Computed values

r²SCAN+rVV10//rev-vdW-DF2 predicts that the reaction cyclo[C(CHCH3)CHCHCHCHCH]* + O* → cyclo[C(CHCH2)CHCHCHCHCH]* + OH* on Ru(0001) (remark: the same calculation in rev-vdW-DF2 missed its lab check) has an energy barrier measured from the isolated adsorbed reactants of 1.62 eV.